Simulation summary

Formula; Space group; Case; Functional; Remark; Result
bare RuAl(110) surface; -; "surface Ru atom (bonded to 6 Al and 4 Ru, and to O and Mo of the adsorbate; level with the adsorbate-free surface's top heavy atom) beside intact adsorbed MoO2Cl2, coverage 1.00 per nm²"; PBEsol ΔSCF on r2SCAN+rVV10 geometries; "its lab check passed, but had no case like this; partly dissociated, with a bond stretched by over 18%; at best metastable, as a reacted form is lower"; ruthenium 3d5/2 core-electron binding energy shift (ΔCEBE) from the same level in the substrate 0.52 eV
solid Zr(C4H9Se)2(C5H5)2 (C4H9Se has SMILES CC(C)(C)[Se-]); -; molecular crystal, space group P41212, 4 formula units per primitive cell; r2SCAN+rVV10//rev-vdW-DF2; "the same calculation in rev-vdW-DF2 missed its lab check on differences between like compounds; melting and decomposition are ignored"; "decimal logarithm of the saturated vapour pressure in Pa at 25 °C -6.7; decimal logarithm of the saturated vapour pressure in Pa at 150 °C 0.4; decimal logarithm of the saturated vapour pressure in Pa at 200 °C 2.2; decimal logarithm of the saturated vapour pressure in Pa at 250 °C 3.6; temperature for a sublimation pressure of 1 Torr 470 K"
bcc W; -; -; rev-vdW-DF2; -; "phonon cutoff frequency ν_max, excluding LO–TO splitting 217 1/cm; ZPE 0.029 eV atom⁻¹; S_vib at 298 K per mole of formula units 33.2 J/(mol K)"
Si1 Ti1; Pnma; C at a vacancy trap on the Si sublattice, C next to 7 Ti and 2 Si; r2SCAN+rVV10 on rescaled r2SCAN geometries; not checked against measurements; "E_b of interstitial C to the vacancy (no ZPE, E_b > 0 for attraction) 2.55 eV; E_b(C–vacancy) for interstitial C (positive = bound, incl. r²SCAN ZPE) 2.61 eV"
4H-SiC; -; nearest-neighbor V(C)–Si(C) pair, 4H polytype, charge -1, spin 1/2, on the quasi-cubic site of C and the quasi-cubic site of C, about C1 symmetry, nucleus: Si with 3 C at 1.90 to 1.97 Å, with the most spin; HSE06 hybrid DFT; the isotropic part lacks core polarization; "²⁹Si principal hyperfine coupling constant (smallest in magnitude) -358 MHz; median-magnitude eigenvalue of A(²⁹Si) -364 MHz; silicon-29 hyperfine interaction along the principal axis of strongest coupling -451 MHz"
quartz (SiO2); P3221; nearest-neighbor H(i)–Mg(Si) pair, net spin 0 μB at charge +1 and 1 μB at charge 0, in a metastable form at charge 0; HISS; "it has rearranged away from the named sites; this method missed its lab check"; "transition level ε(+/0) measured from the VBM 2.36 eV; transition level ε(+/0) measured down from the CBM 6.61 eV"
gas-phase dissociative ionization e⁻ + SiMe2(iBu) → SiMe2⁺ + iBu + 2 e⁻; -; -; ωB97M-V//ωB97X-D3(BJ); not checked against measurements; 0 K thermochemical limit for the reaction 10.19 eV
m-HfO2 (space group P21/c) with substitutional La at 6.25% and Sc at 6.25% of cation sites plus charge-compensating vacancies at 3.12% of O sites; -; stress-free, one quasi-random Hf28La2Sc2O62 cell; r2SCAN meta-GGA; not checked against measurements; energy above the polar orthorhombic phase (Pca2_1) -38.8 meV per formula unit
extra Ga atom in organosilicate glass (SiCOH) with one methyl group to each Si; -; mean over cells' lowest sites; HSE06 on r2SCAN geometries; "not checked against measurements; the glass is a bond-switching model"; transition level ε(+/0) measured from the VBM 4.61 eV
interstitial F in amorphous In-Ga-Zn oxide (In:Ga:Zn = 1:3:6); -; charge -1, as a fluoride ion, with F bonded to Zn at 1.98 Å, Zn at 1.98 Å; r2SCAN meta-GGA; a learned potential made the glass; "highest harmonic wavenumber of the defect with the host atoms frozen 371 1/cm; Bader partial charge on that fluorine -0.79 e"
Al; Fm-3m; (111) cleavage with Se replacing Al atoms at the fracture plane, 3.63 Se per nm² or 1 per 4 primitive cells of the plane, neutral cell, cut between atomic planes 2.30 Å apart; RPBE on rescaled r2SCAN geometries; not checked against measurements; "change in rigid work of separation per Se atom relative to the pure crystal -0.94 eV; ideal cleavage strength (rigid separation, estimated at the opening where the r2SCAN stress peaks) 7.51 GPa; peak traction change Δσ_max/σ_max,0 relative to the pure crystal (estimated at the r²SCAN peak opening) -30.5 %"
carbon-depositing step CHC* → CH* + C* on mixed cobalt/silicon-terminated CoSi(100); -; -; optB88-vdW//rev-vdW-DF2; "not checked against measurements; the surface itself rearranges"; reaction energy relative to isolated adsorbed species, without coadsorbate interactions 0.56 eV
InGaZnO4 with an amorphous structure; -; "Ga atom (bonded to 4 O; 3.40 Å from the defect) at interstitial H (charge -1; as a hydroxyl; nearest metals Zn at 2.3 Å, Zn at 2.5 Å, Zn at 2.6 Å, In at 2.7 Å and Ga at 3.3 Å)"; HSE06 on r2SCAN geometries; "such values missed their lab check; a learned potential made the glass; it may ionize in a larger cell; metals trap two of the electrons, and in HSE06 such forms are almost never as stable as charge +1"; ⁷¹Ga quadrupolar coupling constant C_Q 16.5 MHz
amorphous Ga-Zn-O with Ga:Zn = 1:2; -; Ga atom (bonded to 4 O at 1.82 to 1.88 Å) (the higher in coupling of 2 such), defect-free, quenched sample 2; HSE06 on r2SCAN geometries; "such values missed their lab check; a learned potential made the glass"; ⁷¹Ga quadrupolar coupling constant C_Q 19.4 MHz
Si1 Zr2; I4/mcm; Zr_Si-V_Si pair; r2SCAN meta-GGA; this method missed its lab check on diffusion in compounds; effective formation energy at 300 °C and exact stoichiometry 5.37 eV
amorphous Al2O3 with 7.2 OH per nm²; -; reaction O-H* + WOCl4 → O-WOCl3* + HCl, 1.11 nm² cell; rev-vdW-DF2//r2SCAN+rVV10; "not checked against measurements; one patch of a glass that a learned potential made; other bonds change too; the slab has a lower form"; "energy change of reaction from isolated reactants to adsorbed products -1.48 eV; energy of the separated products relative to the separated reactants -1.05 eV; reaction energy for desorption of the gaseous product 0.43 eV"